In experiments on MnB (orthorhombic, Pnma), the density is 6.45 g/cm³ (298 K).
Q: What does r2SCAN give for manganese boride (MnB) in I4_1/amd?
A: The shear modulus is 199 GPa, the Young's modulus is 472 GPa, the Poisson ratio is 0.19, the density is 6.50 g/cm³, the hydrostatic bulk modulus is 250 GPa and the universal anisotropy index is 0.08.

Q: What does r2SCAN give for neodymium cobalt boride (Nd5Co21B4) in P6/mmm?
A: The nearest neighbours (Co–B) is 2.06 Å, the nearest neighbours (Co–Co) is 2.41 Å and the nearest neighbours (Nd–Co) is 2.93 Å.

Q: What does r2SCAN+U give for potassium yttrium neptunium oxide (K4YNp3O12) in C2/m?
A: The mean Bader charge (K) is 0.86 e, the mean Bader charge (Y) is 2.27 e, the mean Bader charge (Np) is 2.79 e and the mean Bader charge (O) is -1.17 e.

Q: What does r2SCAN give for the Ta-Mo compound Ta6Mo in I4/mmm?
A: The permittivity at 633 nm (ε1) is -0.75 and the permittivity at 633 nm (ε2) is 12.

Task: estimate the r2SCAN+rVV10 result for Pb7Bi4Se13 in C2/m.
Answer: electron mass (along b) 0.11 m_e, electron mass (along a) 0.16 m_e and electron mass (normal to the ab plane) 26 m_e

Task: estimate the r2SCAN result for Ba2RuF8 in C2/m.
Answer: mean field temperature 2.1 K, Curie Weiss temperature -2.7 K, magnon bandwidth 0.62 meV and fastest magnon speed 0.43 km/s

Q: What does r2SCAN+rVV10 give for Cs3Cd2Cl4F3 in Imm2?
A: The electron density of states mass is 0.49 m_e, the effective density of conduction states at 300 K is 8.5e+18 per cm³, the distance to the next conduction band is 0.85 eV, the hole mass is 1.8 m_e, the hole density of states mass is 3.5 m_e and the effective density of valence states at 300 K is 1.6e+20 per cm³.

Task: estimate the r2SCAN+U+rVV10 result for cesium chromium bromide (CsCrBr3) in C2/c.
Answer: electron density of states mass 8.3 m_e, effective density of conduction states at 300 K 6e+20 per cm³, distance to the next conduction band of its spin 2.08 eV, hole mass 6.2 m_e, hole density of states mass 8.5 m_e and effective density of valence states at 300 K 6.2e+20 per cm³